First-principles data

Task: estimate the r²SCAN result for AlGa5Ag6 in C2/m.
Answer: mean Bader charge (Ag) -0.24 e, mean Bader charge (Ga) 0.09 e and mean Bader charge (Al) 0.96 e

Q: What does r2SCAN+U give for NiYSrO4 in I4mm?
A: The mean Bader charge (Sr) is 1.58 e, the mean Bader charge (Y) is 2.22 e, the mean Bader charge (Ni) is 1.42 e and the mean Bader charge (O) is -1.30 e.